Calculated properties

reaction Ru(PhEt)(chd)* → Ru(chd)* + PhEt* on Ru(10-15), PhEt: ethylbenzene, chd: 1,3-cyclohexadiene by rev-vdW-DF2 (remark: this method missed its lab check; the barrier may be too low, as DFT didn't follow the whole path) -> transition-state energy relative to the gas-phase reactant -5.40 eV
Al(C2H5)3_ads → Al(C2H5)2_ads + C2H5_ads on CuAl2(001) (θ phase, Al termination, 21.9 preadsorbed Cu/nm²), A = 1.46 nm² by rev-vdW-DF2 (remark: this method missed its lab check on clean surfaces' barriers; the layer has a lower arrangement that the search missed; the surface itself rearranges; counts from the reactant's rearranged layer; the layer is metastable) -> transition-state energy relative to the gas-phase reactant -1.53 eV, difference in gas-referenced transition-state energy between the covered and clean surfaces (covered − clean) -0.46 eV